First-principles data

## Pt, substitutional Si, substituted fraction x = 1/27
r²SCAN results
remark: doubtful
substitution energy E_sub: -1.32 eV